We ran r2SCAN on the Si7As5(001) surface in P2/m and found that its vacuum work function is 5.05 eV.
We ran r2SCAN on the Fe8NiPd3(111) surface in P4/mmm and found that its vacuum work function is 4.23 eV.